First-principles data

With optB88-vdW//rev-vdW-DF2, we obtain for the reaction Ru(cod)(CO)3* + O* → Ru(cyclo[CCH2CH2CHCHCH2CH2CH])(CO)3* + OH* on Ru(0001) precovered with 7.5 O per nm² (1.59 nm² cell, cod: 1,5-cyclooctadiene) (remark: the same calculation in rev-vdW-DF2 missed its lab check on clean surfaces' barriers; the clean surface's cell may differ in width; the clean surface's value is doubtful) a transition-state destabilization relative to the clean surface, both energies referenced to the gas (positive = less stable) of 1.64 eV. Calculations on a surface Zr atom (bonded to 7 O, and to O of the adsorbate; 1.4 Å below the adsorbate-free surface's top heavy atom) beside reacted SiMe3(OMe) (split into C3H9Si (on O) and CH3O (on Zr)) on bare monoclinic ZrO2(-111) (coverage 0.75 per nm²) with PBEsol ΔSCF on r2SCAN+rVV10 geometries (remark: its lab check passed, but had no case like this; other products may be lower; less sure for a transition metal in a compound) yield a Zr 3d5/2 BE shift from the substrate signal of -0.29 eV. With HSE06, we obtain for a Sb-on-Ga substitution (Sb_Ga) in β-gallium oxide (C2/m) (+1 charge state, spin-1/2, at the Ga site with 6 O neighbors at an average distance of 2.00 Å, near-Cs symmetry) (remark: this charge is never the stable one) a spin population summed over all Ga atoms of 0.06 electrons, a spin population summed over all O atoms of 0.66 electrons and a spin population summed over all Sb atoms of 0.28 electrons. With rev-vdW-DF2, we obtain for the reaction AlH2(iPr-amd)* → AlH2* + iPr-amd* on Al-terminated NiAl(100) (iPr-amd: N,N'-diisopropylacetamidinate) (remark: this method puts whole depositions too far uphill) a ΔE_rxn (species adsorbed separately) of -0.21 eV. Calculations on an O atom (bonded to 2 Ga and 1 Zn; 4.00 Å from the defect) at interstitial H (charge -1; as a hydroxyl; nearest metals Zn at 2.3 Å, Zn at 2.4 Å, Ga at 2.6 Å, Zn at 2.9 Å and Ga at 2.9 Å) in amorphous oxide of Ga and Zn in the atomic ratio 1:1 with r²SCAN (remark: such values missed their lab check; a learned potential made the glass; metals trap two of the electrons; includes a lasting rearrangement of the glass) yield a ¹⁷O quadrupole coupling C_Q (eQV_zz/h) of 6.25 MHz and an asymmetry parameter η of the electric field gradient tensor of 0.12. Calculations on the reaction H2S(g) → SH* + H* (dissociative adsorption; SH goes to the Al atom and H to the As atom) at two bonded surface atoms (bare Al and bare As) on clean AlAs(110) (1.36 nm² cell) with r2SCAN+rVV10 yield a d(S–Al) of the new bond in the product of 2.21 Å and a d(H–As) of the new bond in the product of 1.51 Å. With r2SCAN+rVV10, we obtain for the band of the antisymmetric C-H stretch of CH3 bonded to Si (6 modes per cell) at the reacting site after the step O-H* + SiMe3(NMe2) → O-SiMe3* + HNMe2 on hexagonal La₂O₃(0001) hydroxylated to 10.0 OH groups per nm² (1.2 nm² per periodic cell) (remark: such values missed their lab check in r2SCAN+rVV10; one of several forms of this termination; the product may have lower forms) a harmonic vibrational frequency (intensity-weighted average) of 3078 1/cm, a band position with Morse anharmonic correction of 2950 1/cm and a ν̃_harm with H replaced by ²H of 2276 1/cm. With optB88-vdW on rev-vdW-DF2 geometries, we obtain for an ordered monolayer of the phosphonic acid C12H11O3P (R-PO(OH)2 → RPO3H* + H*, R = biphenyl-4-yl, H* on a surface anion) on clean rutile SnO₂(110) slab (Γ = 4.66 molecules nm⁻², 2/cell) (remark: not checked against measurements; sensitive to the slab's thickness; not every molecule is bonded to the surface; protons moved, so the layer isn't quite the equation's product) an average reaction energy per adsorbate (uncoated surface and gas as reference, negative = favourable) of -3.51 eV.